With LDA+U, we obtain for Zn2Cd2SSeTe2 (Amm2) (remark: doubtful: it includes the strain energy of another functional's geometry) a Cd4SSeTe2–Zn4SSeTe2 mixing energy (Amm2 endmembers as reference) of 11.01 meV/atom.